DFT results

formula; symmetry; theory; theoretical band gap [eV]
ThTe2S; P21/m, no. 11; r²SCAN+rVV10; 0.45